Calculated properties

[r2SCAN molecular dynamics] antimony tritelluride (Sb₂Te₃), Te PKA, tetradymite-type host, struck atom bonded to 3 Sb, 140-atom supercell, 0 K, lattice from r2SCAN+rVV10, kick about 3° from [101̄0], 64° from a neighbour bond, straight-line path 1.8 Å from the Sb atom 4.9 Å ahead, one MD trajectory after a 8.29 eV recoil: time of the highest potential energy = 210.4 fs, distance of the struck atom from its site (at the highest potential energy) = 3.55 Å, closest Sb-Sb approach in the cell = 3.78 Å, closest Sb-Te approach in the cell = 2.55 Å, closest Te-Te approach in the cell = 2.60 Å
[r2SCAN molecular dynamics] hafnium dioxide (HfO₂), Hf PKA, monoclinic baddeleyite, a < b < c, β = 99°, bonded to 7 O, 192-atom supercell at 0 K, recoil about 3° off a bond axis, pointing away from that neighbour, 16° from pointing at a bonded neighbour, 68° from the c axis, impact parameter 0.6 Å to the O atom 2.1 Å ahead, single trajectory at 61.6 eV recoil energy: time of the highest potential energy = 153.9 fs, distance of the struck atom from its site (at the highest potential energy) = 4.20 Å, closest Hf-Hf approach in the cell = 1.94 Å, closest Hf-O approach in the cell = 1.54 Å, closest O-O approach in the cell = 1.71 Å